Calculated properties

ordered Sn0.75Ge0.25S0.5Se1.5 [#156], -2.4% uniaxial strain along [1-100] by r²SCAN+D3(BJ) -> strain energy 4.983 meV/atom, σ_uniaxial (tensile > 0) -2.724 GPa